DFT results

formula	space group	method	reflectivity at 450 nm [%]	reflectivity at 550 nm [%]	reflectivity at 633 nm [%]	reflectivity at 650 nm [%]
intermetallic Ba2Zn4Ga3Al	P-4m2	r2SCAN	55	54	50	50